DFT results

Q: What does scalar-relativistic LDA give for an isolated pair of neutral As and Cd atoms (lowest electronic state found, head-on collision, by centre-of-mass energy) (remark: not checked against measurements)?
A: The distance of closest approach r0 at E = 1000 eV is 0.643 angstrom and the distance of closest approach r0 at E = 3000 eV is 0.4616 angstrom.

Q: What does scalar-relativistic CCSD(T) give for an isolated Ne⁰–Al⁰ atom pair (lowest state found, impact parameter b = 0, vs. Ecm) (remark: not checked against measurements)?
A: The distance of closest approach r0 at E = 1 eV is 1.928 angstrom, the distance of closest approach r0 at E = 3 eV is 1.546 angstrom, the distance of closest approach r0 at E = 10 eV is 1.236 angstrom, the distance of closest approach r0 at E = 30 eV is 1.006 angstrom, the distance of closest approach r0 at E = 100 eV is 0.777 angstrom and the distance of closest approach r0 at E = 300 eV is 0.535 angstrom.